Calculated properties

Pb$_5$Bi$_2$O$_2$ (#123) was studied in SCAN, where its density of states N(E) averaged over approximately E$_F$ ± 0.2 eV equals 0.061 states/eV per atom. Fe$_2$RuMn$_3$Ni$_2$ (#160) was studied in r²SCAN (remark: doubtful), where its density of states N(E) averaged over approximately E$_F$ ± 0.2 eV equals 0.762 states/eV per atom, its spin polarization near the Fermi level equals -32.92 % and its maximum site-projected spin moment equals 3.756 μB. Ag2SmGe2 (I4/mmm, no. 139) (-2% (001) biaxial strain) was studied in PBEsol+U+SOC, where its density of states N(E) averaged over approximately E$_F$ ± 0.2 eV equals 0.494 states/eV per atom, its maximum site-projected spin moment equals 5.628 μB and its largest magnitude of the atomic orbital moment μ$_L$ equals 0.798 μB. PtPdHgIn (#47) (at 12 GPa) was studied in WC, where its density of states N(E) averaged over approximately E$_F$ ± 0.2 eV equals 0.414 states/eV per atom and its mean magnitude of the group velocity on the Fermi surface equals 6.942 10⁵ m/s. Within LDA, tetragonal TiRh (+4.5% shear strain between [100] and [001]) is found to have a density of states N(E) averaged over approximately E$_F$ ± 0.2 eV of 1.180 states/eV per atom, a mean magnitude of the group velocity on the Fermi surface of 3.654 10⁵ m/s, an E$_{strain}$ of 4.664 meV per atom and a shearing stress (τ) of 2.624 GPa. BaIr$_2$B$_2$ (#139) was studied in WC, where its density of states N(E) averaged over approximately E$_F$ ± 0.2 eV equals 0.255 states/eV per atom. Within SCAN+rVV10, PtCu$_2$Al (#123) is found to have a density of states N(E) averaged over approximately E$_F$ ± 0.2 eV of 0.373 states/eV per atom and a mean magnitude of the group velocity on the Fermi surface of 6.738 10⁵ m/s. Lu3Bi3Al2N (Fmm2) (on the lattice of Lu3Sc3Al2N) was studied in PBEsol, where its density of states N(E) averaged over approximately E$_F$ ± 0.2 eV equals 0.474 states/eV per atom. Co$_3$Pd$_2$Fe$_3$ (#156) (on the lattice of Co3Pd2Ge3) was studied in PBEsol, where its density of states N(E) averaged over approximately E$_F$ ± 0.2 eV equals 0.988 states/eV per atom, its spin polarization near the Fermi level equals -62.24 %, its maximum site-projected spin moment equals 2.837 μB, its magnetocrystalline anisotropy K per atom (K > 0 for an easy axis) equals -0.209 meV per atom, its magnetocrystalline anisotropy energy density (positive for an easy axis) equals -2.539 MJ/m³ and its element-resolved orbital moment for the most magnetic element equals 0.060 μB. La$_2$InSi$_2$ (#12) was studied in MS0, where its density of states N(E) averaged over approximately E$_F$ ± 0.2 eV equals 0.377 states/eV per atom. Within OFR2, Ru5CoNi2 (I4/mmm) (at 16 GPa) is found to have a density of states N(E) averaged over approximately E$_F$ ± 0.2 eV of 1.029 states/eV per atom, a spin polarization near the Fermi level of 0.89 % and a maximum site-projected spin moment of 1.204 μB. Zr$_2$TiAg$_3$ (#123) was studied in AM05, where its density of states N(E) averaged over approximately E$_F$ ± 0.2 eV equals 1.048 states/eV per atom, its spin polarization near the Fermi level equals -0.93 % and its maximum site-projected spin moment equals 0.517 μB. Hf2S (P63/mmc) (+1.5% shear strain between [0001] and [11-20]) was studied in WC, where its density of states N(E) averaged over approximately E$_F$ ± 0.2 eV equals 0.473 states/eV per atom. Within r²SCAN, Au$_5$In$_4$Bi (#156) is found to have a density of states N(E) averaged over approximately E$_F$ ± 0.2 eV of 0.358 states/eV per atom. Hf$_4$FeCu$_3$ (#47) was studied in r2SCAN-L, where its density of states N(E) averaged over approximately E$_F$ ± 0.2 eV equals 0.960 states/eV per atom. Within HSE06, Fe2Si (P-3m1) (-0.8% uniaxial strain along [0001]) is found to have a density of states N(E) averaged over approximately E$_F$ ± 0.2 eV of 0.327 states/eV per atom, a spin polarization near the Fermi level of -19.54 % and a maximum site-projected spin moment of 2.964 μB. Hf$_6$CoGa$_2$ (#189) (at 16 GPa) was studied in PBEsol, where its density of states N(E) averaged over approximately E$_F$ ± 0.2 eV equals 0.993 states/eV per atom. Within WC, Hg$_2$MgTe$_3$ (#164) is found to have a density of states N(E) averaged over approximately E$_F$ ± 0.2 eV of 0.577 states/eV per atom. Nb2CoIr (Pmn21) (-4.5% biaxial strain in the (010) plane, other dimensions held) was studied in r²SCAN, where its density of states N(E) averaged over approximately E$_F$ ± 0.2 eV equals 0.547 states/eV per atom, its E$_{strain}$ equals 123.2 meV per atom and its average in-plane normal stress (+ tensile, − compressive) equals -31.28 GPa. Ir$_3$Rh$_5$ (#123) was studied in HSE06, where its density of states N(E) averaged over approximately E$_F$ ± 0.2 eV equals 0.708 states/eV per atom. YNi$_2$P$_2$ (#70) was studied in LDA, where its density of states N(E) averaged over approximately E$_F$ ± 0.2 eV equals 0.360 states/eV per atom. dinickel phosphide (#136) was studied in LDA (VWN), where its density of states N(E) averaged over approximately E$_F$ ± 0.2 eV equals 0.759 states/eV per atom. La$_4$SbP$_2$Se (#10) was studied in PBEsol, where its density of states N(E) averaged over approximately E$_F$ ± 0.2 eV equals 0.315 states/eV per atom. Within sX-LDA, B20 PtAl (-2.4% uniaxial strain along [001]) is found to have a density of states N(E) averaged over approximately E$_F$ ± 0.2 eV of 0.187 states/eV per atom. Ba$_2$IrNiZn$_6$ (#166) (-2% uniaxial strain along [1-100]) was studied in r²SCAN, where its density of states N(E) averaged over approximately E$_F$ ± 0.2 eV equals 0.295 states/eV per atom, its E$_{strain}$ equals 1.170 meV per atom and its uniaxial normal stress (compression negative) equals -0.855 GPa. Within MS-B86bl, CaPt$_2$AlSn (#129) is found to have a density of states N(E) averaged over approximately E$_F$ ± 0.2 eV of 0.562 states/eV per atom. CoPd2 (C2/m) (no spin) was studied in AM05, where its density of states N(E) averaged over approximately E$_F$ ± 0.2 eV equals 2.537 states/eV per atom. Be2IrZnO6 (R-3) was studied in PBEsol, where its density of states N(E) averaged over approximately E$_F$ ± 0.2 eV equals 0.586 states/eV per atom, its spin polarization near the Fermi level equals -15.54 % and its maximum site-projected spin moment equals 0.558 μB. Within r2SCAN+rVV10, ordered InAs$_{0.2}$Sb$_{0.8}$ (#160) (+4.5% biaxial strain in the (0001) plane) is found to have a density of states N(E) averaged over approximately E$_F$ ± 0.2 eV of 0.059 states/eV per atom. Nb2CoCu (I4/mmm) (+1.5% uniaxial strain along [110]) was studied in PBEsol, where its density of states N(E) averaged over approximately E$_F$ ± 0.2 eV equals 0.928 states/eV per atom, its E$_{strain}$ equals 2.400 meV per atom and its uniaxial normal stress (compression negative) equals 3.511 GPa. Within PBEsol, Y3ZrRh4 (P4/mmm) (+2% biaxial strain in the (001) plane, other dimensions held) (remark: doubtful: the k-mesh, or the interpolation on it, may be too coarse) is found to have a density of states N(E) averaged over approximately E$_F$ ± 0.2 eV of 0.582 states/eV per atom. Au$_5$Ag$_4$Sb (#156) was studied in SOGGA, where its density of states N(E) averaged over approximately E$_F$ ± 0.2 eV equals 0.270 states/eV per atom.